When the gas-phase dissociation Si(SiMe3)F3⁺ → SiF3 + SiMe3⁺ is calculated with ωB97M-V//ωB97X-D3(BJ) (remark: not checked against measurements), the reaction energy for dissociation at 0 K is 0.43 eV.
We ran GGA-PBEsol on the (40-41) twin boundary in WC-type MoP (remark: not checked against measurements) and found that its grain-boundary energy, γGB is 1.447 J/m².
When an O atom (neighbours In at 2.08 Å (which has 5 O), In at 2.21 Å (6 O), In at 2.28 Å (6 O), In at 2.61 Å (5 O); 3.07 Å from the defect) at an O vacancy holding one H (charge +1; as H on metal; the missing O was bonded to 3 In; nearest metals In at 2.1 Å, In at 2.3 Å, In at 2.5 Å, In at 3.1 Å and In at 3.2 Å) in amorphous In-Zn oxide (In:Zn = 5:1) is calculated with LAK ΔSCF on r²SCAN geometries (remark: not checked against measurements; a learned potential made the glass; without the cell's charged background, about 0.2 eV higher per unit of positive charge), the XPS chemical shift ΔEb of the O 1s level relative to its mean in the defect-free film is -0.21 eV.
We ran r²SCAN + spin-orbit coupling + Boltzmann transport with a constant mean free path on MoPt2Si3 in Pmc21 (r2SCAN structure, axes a < c < b) (remark: not checked against measurements) and found that its orbital magnetoresistance with the field perpendicular to the current (three-axis average, field × mean free path = 100 T nm) is 1.2 %, its orbital magnetoresistance with the field perpendicular to the current (three-axis average, field × mean free path = 1000 T nm) is 34 %, its longitudinal Lorentz-force magnetoresistance Δρ/ρ0 (three-axis mean, B × mean free path = 100 T nm) is 0.23 % and its longitudinal Lorentz-force magnetoresistance Δρ/ρ0 (three-axis mean, B × mean free path = 1000 T nm) is 4.9 %.
We ran a collision-limit estimate on ωB97M(2)//PBE0-D3(BJ) on the gas-phase reaction SnCl3(OEt) → SnCl3 + OEt (remark: not checked against measurements) and found that its log10(k∞,max/s⁻¹) at 200 °C is -14.9, its log10(k∞,max/s⁻¹) at 300 °C is -8.8 and its log10(k∞,max/s⁻¹) at 400 °C is -4.6.
When a Ga atom (bonded to 4 O; to 5 O without the defect; 2.78 Å from the defect) at interstitial H (charge -1; as a hydroxyl; nearest metals Ga at 2.4 Å, Zn at 2.7 Å, Ga at 2.8 Å, Zn at 2.8 Å and Zn at 3.0 Å) in amorphous In-Ga-Zn oxide (In:Ga:Zn = 3:1:1) is calculated with r²SCAN (remark: such values missed their lab check; a learned potential made the glass; it may ionize in a larger cell; metals trap two of the electrons, and in HSE06 such forms are almost never as stable as charge +1; includes a lasting rearrangement of the glass), the C_Q(⁷¹Ga) is 22.4 MHz and the ηQ is 0.65.
When the gas-phase reaction [BMe2Cl]2 → 2 BMe2Cl is calculated with ωB97M-V//PBE0-D3(BJ) (remark: not checked against measurements; the dimer is a loose pair), the reaction enthalpy for dissociation at 298 K is 13.3 kJ/mol, the reaction free energy at 298 K and 1 bar is -26 kJ/mol, the reaction free energy at 500 K and 1 bar is -59 kJ/mol and the reaction free energy at 700 K and 1 bar is -92 kJ/mol.
When substitutional cadmium (Cd_Ge) in α-Ge (defect charge -2, concentration 1e20 cm⁻³, carrier-phonon scattering not included) is calculated with r²SCAN + T-matrix and Boltzmann transport (remark: this method missed its lab check on dopants that give free carriers), the mean defect-induced phonon scattering rate at 0.5 THz is 0.055 ns⁻¹, the mean defect-induced phonon scattering rate at 1 THz is 1.2 ns⁻¹, the mean defect-induced phonon scattering rate at 1.5 THz is 43 ns⁻¹, the mean defect-induced phonon scattering rate at 2 THz is 110 ns⁻¹, the mean defect-induced phonon scattering rate at 3 THz is 62 ns⁻¹ and the mean defect-induced phonon scattering rate at 4 THz is 9.8 ns⁻¹.
We ran r²SCAN on layered hexagonal (held flat) AlN with Sc on 41.7% of the cation sites (clamped to the wurtzite phase's (0001) plane at -1% biaxial strain, one quasi-random Al28Sc20N48 cell) (remark: not checked against measurements) and found that its lattice parameter a is 3.274 Å and its c is 4.555 Å.
When substitutional zinc (Zn_C) in cubic diamond (C) (-2 charge state, 1 × 10²⁰ defects per cm³, at 300 K within the relaxation time approximation, excluding scattering by free carriers) is calculated with PBEsol (partly with r²SCAN force constants) + T-matrix and Boltzmann transport (remark: the same calculation in r2SCAN missed its lab check on dopants that give free carriers; from a small supercell, whose images affect the defect strongly), the frequency at which the cumulative κL reaches 50% of its total is 6.1 THz and the MFP below which phonons contribute 50% of the lattice thermal conductivity is 280 nm.
We ran rev-vdW-DF2//r²SCAN+rVV10 on the etch step (*Si)2GeF2 → the surface without it + GeF2(g) (GeF2 leaving; once the site has reacted with 1 F2) on F-terminated Si0.5Ge0.5(100)-(2×1) surface with one F per dimer atom (reactant-state bonds at one Ge centre: r(Ge–F) = 1.72/1.77 Å, r(Ge–Si) = 2.39/2.40 Å, cell area = 1.22 nm²) (remark: not checked against measurements; one random arrangement of the alloy) and found that its energy of reaction to the adsorbed products, desorption energy not included is 1.01 eV.
We ran HSE on a single O2 molecule in an interstitial position in amorphous 1:1 In-Ga oxide (vs. gas-phase O2, Fermi level set to the CB edge, site by a void, relaxed structure for q = 0: triplet O2, zero metal coordination on each O) (remark: a learned potential made the glass; not checked against measurements, and a related check on crystals missed; without dispersion; one site in one model) and found that its E_f (q = 0) is 0.98 eV, its E_f (q = -1) is 0.59 eV and its E_f (q = -2) is 0.78 eV.
When a regular Al-O bond near the interface of Al2O3 on Al0.25Ga0.75N(0001) (1.6 Å into the amorphous Al2O3 from interface 1, the Ga face, (0001), of Al0.25Ga0.75N against Al2O3, total charge 0, reaction: among the atoms of Al-O + HF, a step that breaks O-Al, Al-F, O-H and Al-F and forms O-H, O-Al, Al-F and Al-F) is calculated with HSE (remark: one path at one site in one model; not checked against measurements), the formation energy of the initial state from the neutral site and gas-phase HF is -0.82 eV and the final-state energy on the reaction path, measured from the unreacted neutral site and isolated HF is 1.26 eV.
We ran r²SCAN+rVV10 on tetragonal (P42/nmc) ZrO2 with Ti on 6.25% of the cation sites (clamped to the polar phase's (111) plane at +2% biaxial strain, in its own lowest orientation, one quasi-random Zr30Ti2O64 cell) (remark: the tetragonal cell is distorted, and is tetragonal only on average) and found that its mass per unit volume is 5.884 g cm⁻³ and its effective polar phonon wavenumber is 204 cm^-1.
We ran ωB97M-V//ωB97X-D3(BJ) on gaseous HfCpMe⁻ (doublet, anion of: (cyclopentadienyl)(methyl)hafnium) and found that its quartet-state electronic energy with respect to the doublet state is 0.59 eV.
We ran r²SCAN on Mg and Si co-doped wurtzite GaN (8.33% and 8.33% of cation sites, respectively) ((0001) film, 0% epitaxial strain, one Ga40Mg4Si4N48 SQS supercell) (remark: not checked against measurements) and found that its vL along c at constant D is 8.24 km s⁻¹.
We ran LAK on r²SCAN geometries on a Ga atom (bonded to 4 O at 1.82 to 1.86 Å) in InGaZnO4 (amorphous, low density, 5.24 g/cm³) (quenched, defect-free, sample ID 2) (remark: such values missed their lab check; a learned potential made the glass) and found that its C_Q(⁷¹Ga) is 8.6 MHz.
We ran r²SCAN+rVV10 on a substrate-free ZrO2 film 5 cation layers thick, cut parallel to the (101) plane of the tetragonal P42/nmc crystal (hkl in the 3.6 × 3.6 × 5.2 Å cell setting, 4 HF/45 Å² adsorbed on each face) (remark: not checked against measurements) and found that its surface energy σ (mean of both faces, relative to the crystal and free HF at 0 K) is -0.93 J/m², its formation energy relative to monoclinic P21/c bulk and gas-phase HF at 0 K is -204.2 meV per cation, its energy of the parent bulk crystal relative to the bulk monoclinic (P21/c) phase is 60.9 meV per cation and its integral adsorption energy per HF, starting from the uncovered film (negative for exothermic uptake) is -1.699 eV.
When a 5-layer stack of WSe2 in AbA BcB CaC AbA CaC stacking (sites labeled bottom to top, uppercase for anions and lowercase for cations) is calculated with HSE06 on r²SCAN+rVV10 geometries (remark: not checked against measurements), the calculated band gap Eg is 1.62 eV.
When a pair of neutral Ca and Sn atoms in vacuum (lowest-energy electronic solution found, head-on encounter, energy as ECM) is calculated with scalar-relativistic Hartree-Fock (remark: not checked against measurements), the minimum internuclear distance at a collision energy of 1000 eV is 0.604 Å and the minimum internuclear distance at a collision energy of 3000 eV is 0.411 Å.
When thiophene adsorbed on pristine TiN(100) (1.16 nm² supercell, gas pressure 10 Pa) is calculated with transition-state theory on rev-vdW-DF2//r²SCAN+rVV10 (remark: not checked against measurements), the log₁₀ of the equilibrium fractional surface coverage of the undissociated molecule at 250 °C, reactions excluded is -5.5.
We ran optB88-vdW//rev-vdW-DF2 on SiI(CH3)3(ads) on Cu(111) (remark: the same calculation in rev-vdW-DF2 missed its lab check) and found that its E_ads (negative if bound) is -0.78 eV and its ΔEf [CH4(g)/SiH4(g)/HI(g)/H2(g) reference] is -1.01 eV.
We ran DD-r²SCAN on a complex of a boron-on-carbon substitution and a hydrogen interstitial (B_C–H_i) in zinc blende SiC (charge-state-specific ground-state geometry) (remark: not checked against measurements) and found that its lowest diagonal component of the elastic dipole tensor in its principal axes, for charge state +1 and a Fermi level at the valence band edge (positive if it swells the crystal) is 4.0 eV, its intermediate principal value of the elastic dipole tensor (positive = expansive) for charge state +1, Fermi level at the VBM is 8.5 eV and its largest principal value of the elastic dipole tensor in charge state +1 with the Fermi level at the VBM (positive for lattice expansion) is 14.4 eV.
When the aqueous equilibrium [Cd(H2O)7]²⁺ + C3H3N2⁻ ⇌ [Cd(C3H3N2)(H2O)5]⁺ + 2 H2O (ligand, in any protonation state: pyrazole) is calculated with ωB97M-V/C-PCM//B3LYP-D4 with no outer waters (remark: the same calculation in ωB97M-V/SMD missed its lab check), the binding constant expressed as log10 K at 25 °C is 15.4.